Simulation summary

According to r²SCAN, a Zn atom (bonded to 5 O; 2.75 Å from the defect) at interstitial H (charge -1; as a hydroxyl; nearest metals Zn at 2.4 Å, In at 2.7 Å, Zn at 2.8 Å, In at 2.9 Å and In at 2.9 Å) in low-density a-InGaZnO4 (ρ = 5.24 g/cm³) (remark: not checked against measurements; a learned potential made the glass; it may ionize in a larger cell; metals trap two of the electrons, and in HSE06 such forms are almost never as stable as charge +1; without the cell's charged background, about 0.2 eV higher per unit of positive charge; with the core hole its sign may differ) has an initial-state Zn 1s binding-energy shift (relative to its element's mean in the defect-free film) of -0.17 eV and an initial-state Zn 1s binding-energy shift (relative to the same atom without the defect) of 0.02 eV.